Within r2SCAN, CsPbO(CO3) (space group Cm) is found to have an E_f of -1.50 eV atom⁻¹. Within r2SCAN, orthorhombic RuRh3B4 (space group Pmm2) is found to have a mean atomic volume of 10.1 Å^3/atom. tetragonal Cs2CeI4Cl2 (space group I4/mmm) was studied in r2SCAN+rVV10, where its calculated E_gap equals 0.86 eV. Within r2SCAN, trigonal Sc2Pt3Ga (space group P-3m1) is found to have an E_f of -1.11 eV atom⁻¹.